Compound	Theory	Length of the breaking C-C bond at the TS [angstrom]	Magnitude of the imaginary frequency at the transition state in the rigid-slab approximation [cm⁻¹]	Transition-state net Bader charge of the adsorbate [e]	ΔZPE‡ (forward) [eV]
CH3N(C)CH2CCH* → CH3N(C)CH2C* + CH* on Ni(111)	rev-vdW-DF2	1.94	455	-0.89	-0.07